Computed values

We ran DFT (r2SCAN) on Cu₆MgGe (P4/mmm) and found that its density of states within about 0.2 eV of the Fermi level is 0.311 states/eV per atom.
When Lu₅Se₄S (I4/mmm) is calculated with DFT (r2SCAN), the density of states within about 0.2 eV of the Fermi level is 0.350 states/eV per atom.
We ran DFT (r2SCAN) on Mo₂Co₅Ir (Amm2) and found that its density of states within about 0.2 eV of the Fermi level is 0.608 states/eV per atom, its spin polarisation near the Fermi level is 18.60 % and its largest spin moment on one atom is 1.128 μB.
We ran SCAN on Sc₂YB₂N₅ (R3m) (at 1.5 gigapascals) and found that its density of states within about 0.2 eV of the Fermi level is 0.443 states/eV per atom.
When Ru₅Ge₂Si₃ (P2/m) is calculated with WC, the density of states within about 0.2 eV of the Fermi level is 0.171 states/eV per atom.
When V3MoCo3Al (P-6m2) (on the lattice of Ti3MoCo3Al) is calculated with DFT-PBEsol, the density of states within about 0.2 eV of the Fermi level is 1.243 states/eV per atom.
When LuPdSn₂ (P4/nmm) is calculated with DFT-PBEsol, the density of states within about 0.2 eV of the Fermi level is 0.513 states/eV per atom.
When Sn₅Pb₄Si (Cm) is calculated with optB88-vdW, the density of states within about 0.2 eV of the Fermi level is 0.188 states/eV per atom.
When PtCuF4 (Immm) (-1.5% uniaxial strain along [100]) is calculated with hybrid DFT (HSE06), the density of states within about 0.2 eV of the Fermi level is 0.154 states/eV per atom and the spin polarisation near the Fermi level is -74.59 %.
We ran DFT-PBEsol on TiWRu₃Co₃ (P-4m2) (under biaxial strain of -1% in the (100) plane) and found that its density of states within about 0.2 eV of the Fermi level is 1.009 states/eV per atom, its energy relative to the unstrained cell is 2.789 meV/atom and its mean in-plane stress, positive in tension is -3.652 GPa.
We ran HSEsol on Ir₅NiCu₄ (P3m1) and found that its density of states within about 0.2 eV of the Fermi level is 0.677 states/eV per atom.
We ran DFT (r2SCAN) on Fe₃Pd (Pmmn) and found that its density of states within about 0.2 eV of the Fermi level is 0.652 states/eV per atom, its spin polarisation near the Fermi level is -61.45 % and its largest spin moment on one atom is 3.190 μB.
When CoIn₂ (Fm-3m) is calculated with DFT (LDA), the density of states within about 0.2 eV of the Fermi level is 0.790 states/eV per atom and the mean Fermi velocity is 5.225 10⁵ m/s.
When Fe₂Rh₅Pt (I4/mmm) (under biaxial strain of +3% in the (001) plane) is calculated with DFT-PBEsol, the density of states within about 0.2 eV of the Fermi level is 1.009 states/eV per atom, the spin polarisation near the Fermi level is 22.38 %, the largest spin moment on one atom is 3.031 μB, the energy relative to the unstrained cell is 23.49 meV/atom and the mean in-plane stress, positive in tension is 8.959 GPa.
When MnPtCo₃Ni₃ (Amm2) is calculated with DFT (r2SCAN), the density of states within about 0.2 eV of the Fermi level is 0.733 states/eV per atom, the spin polarisation near the Fermi level is -60.30 % and the largest spin moment on one atom is 3.532 μB.
We ran DFT (r2SCAN) on AuRh₇ (Fm-3m) (+1.2% axial strain in the [110] direction) and found that its density of states within about 0.2 eV of the Fermi level is 1.608 states/eV per atom, its energy relative to the unstrained cell is 2.012 meV/atom and its uniaxial stress, positive in tension is 3.708 GPa.